Simulation summary

Formula	Symmetry	Functional	E_f [eV/atom]
barium silver bromide (BaAgBr3)	C2/m	GGA-PBEsol	-1.6